Calculated properties

| Crystal | Space group | System | Method | Density of states within about 0.4 eV of the Fermi level [states/eV per atom] |
|---|---|---|---|---|
| monoclinic In2Ga3Sb5 | Cm | neutral vacancy on the Sb sublattice (site 1 of 5), 30 atoms per supercell | WC | 0.183 |
| CdSnSbBi | R3m | Al substituting for Cd, 25% Al | PBEsol | 0.212 |
| Hf2CH | R-3m | N substituting for C, 1 in 7 | PBEsol | 0.441 |
| TiZrCN | R3m | B substituting for N (next to 6 Ti), 12.5% B | rev-vdW-DF2 | 0.290 |